First-principles data

formula, symmetry, method, result
Ho2Ni2Pb, "Cmmm, orthorhombic", DFT (r2SCAN), calculated density 10.73 g cm⁻³; ΔE vs. competing phases -3 meV per atom; DOS at the Fermi level 0.58 per eV per atom
Ca6GeO8, "Fm-3m, cubic", DFT (r2SCAN), calculated density 3.53 g cm⁻³; ΔE vs. competing phases 71 meV per atom; atomisation energy per atom 5.56 eV per atom
As8Sr3Te3, "P21/m, monoclinic", r2SCAN+rVV10, calculated density 5.03 g cm⁻³; ΔE vs. competing phases 34 meV per atom; atomisation energy per atom 3.54 eV per atom
HfN3Sc2, "Immm, orthorhombic", DFT (r2SCAN), calculated density 7.53 g cm⁻³; ΔE vs. competing phases -3 meV per atom; atomisation energy per atom 6.96 eV per atom; DOS at the Fermi level 0.18 per eV per atom
La2O9Ti3, "C2/m, monoclinic", DFT (r2SCAN), calculated density 5.37 g cm⁻³; ΔE vs. competing phases 31 meV per atom; atomisation energy per atom 6.94 eV per atom
Bi2Sn2Te3, R-3m, r2SCAN+rVV10, calculated density 7.57 g cm⁻³; ΔE vs. competing phases 54 meV per atom; atomisation energy per atom 2.97 eV per atom; DOS at the Fermi level 0.64 per eV per atom
Ge3Ir3Ni2, "Pbam, orthorhombic", DFT-PBEsol, calculated density 13.97 g cm⁻³; ΔE vs. competing phases 142 meV per atom; DOS at the Fermi level 0.64 per eV per atom
BCSc, "P63/mmc, hexagonal", DFT (r2SCAN), calculated density 4.20 g cm⁻³; ΔE vs. competing phases 47 meV per atom; atomisation energy per atom 6.60 eV per atom; DOS at the Fermi level 0.12 per eV per atom
MgPd2Al2, P4/mbm, DFT (r2SCAN), calculated density 6.15 g cm⁻³; ΔE vs. competing phases 36 meV per atom; atomisation energy per atom 4.16 eV per atom; DOS at the Fermi level 0.21 per eV per atom
GaMgNaO5Zn2, "P21, monoclinic", DFT (r2SCAN), calculated density 4.44 g cm⁻³; ΔE vs. competing phases 40 meV per atom; atomisation energy per atom 4.29 eV per atom
Bi2Cu5Sn4, "P-3m1, trigonal", r2SCAN+rVV10, calculated density 9.01 g cm⁻³; atomisation energy per atom 3.56 eV per atom; DOS at the Fermi level 0.40 per eV per atom
Mg16Ge10Si6AsN31, P1, DFT (r2SCAN), calculated density 4.02 g cm⁻³; ΔE vs. competing phases 53 meV per atom; atomisation energy per atom 4.74 eV per atom